Computed values

r²SCAN+rVV10 run on amorphous 69.3ZrO2–22.9Ta2O5–7.8Y2O3 (mol%) (remark: a learned potential made the glass) finished: vibrational specific heat (harmonic, T = 100 K) = 0.153 J/(g K), vibrational specific heat (harmonic, T = 150 K) = 0.233 J/(g K), vibrational specific heat (harmonic, T = 200 K) = 0.295 J/(g K), vibrational specific heat (harmonic, T = 250 K) = 0.341 J/(g K), vibrational specific heat (harmonic, T = 300 K) = 0.375 J/(g K), vibrational specific heat (harmonic, T = 400 K) = 0.418 J/(g K)
r²SCAN+rVV10 run on amorphous Zr64Al17Hf14La5 oxynitride with 38% N (remark: a learned potential made the glass) finished: vibrational specific heat (harmonic, T = 500 K) = 0.481 J/(g K), vibrational specific heat (harmonic, T = 600 K) = 0.498 J/(g K)
r²SCAN+rVV10 run on a-Si0.68La0.26B0.06O0.826N0.676 (remark: a learned potential made the glass) finished: vibrational specific heat (harmonic, T = 500 K) = 0.640 J/(g K), vibrational specific heat (harmonic, T = 600 K) = 0.678 J/(g K)
r²SCAN+rVV10 run on amorphous 67.4ZnO–29ZrO2–3.6Ga2O3 (mol%) (remark: a learned potential made the glass) finished: vibrational specific heat (harmonic, T = 500 K) = 0.559 J/(g K), vibrational specific heat (harmonic, T = 600 K) = 0.575 J/(g K)
r²SCAN+rVV10 run on a-Ge27Ag18Te30Se25 (remark: a learned potential made the glass) finished: vibrational specific heat (harmonic, T = 500 K) = 0.254 J/(g K), vibrational specific heat (harmonic, T = 600 K) = 0.255 J/(g K)
r²SCAN+rVV10 run on amorphous 64.9ZrO2–27HfO2–8.1Al2O3 (mol%) (remark: a learned potential made the glass) finished: vibrational specific heat (harmonic, T = 100 K) = 0.153 J/(g K), vibrational specific heat (harmonic, T = 150 K) = 0.241 J/(g K), vibrational specific heat (harmonic, T = 200 K) = 0.312 J/(g K), vibrational specific heat (harmonic, T = 250 K) = 0.365 J/(g K), vibrational specific heat (harmonic, T = 300 K) = 0.404 J/(g K), vibrational specific heat (harmonic, T = 400 K) = 0.453 J/(g K)
r²SCAN+rVV10 run on a-Si0.57Al0.23B0.12Ba0.08O0.732N0.675 (remark: a learned potential made the glass) finished: vibrational specific heat (harmonic, T = 100 K) = 0.204 J/(g K), vibrational specific heat (harmonic, T = 150 K) = 0.335 J/(g K), vibrational specific heat (harmonic, T = 200 K) = 0.452 J/(g K), vibrational specific heat (harmonic, T = 250 K) = 0.552 J/(g K), vibrational specific heat (harmonic, T = 300 K) = 0.636 J/(g K), vibrational specific heat (harmonic, T = 400 K) = 0.762 J/(g K)
r²SCAN+rVV10 run on amorphous 80SiO2–8.1Y2O3–11.9GeO2 (mol%) (remark: a learned potential made the glass) finished: vibrational specific heat (harmonic, T = 500 K) = 0.808 J/(g K), vibrational specific heat (harmonic, T = 600 K) = 0.856 J/(g K)